Computed values

We ran ωB97X-D3(BJ) on Pt(CH2CHCH2)2 + H2O → PtH(CH2CHCH2)2(OH) (gas phase, oxidative addition) (remark: the path may end in a higher isomer of the product) and found that its separation in the product of the oxygen and hydrogen atoms whose bond was cleaved is 3.66 angstrom, its residual O···H Mayer bond order in the product after cleavage of that bond is 0.09, its d(Pt–O) of the new bond in the product is 2.09 angstrom, its Mayer bond index for the Pt-O bond formed in the product is 0.64, its d(Pt–H) of the new bond in the product is 1.57 angstrom and its Mayer bond index for the Pt-H bond formed in the product is 0.86.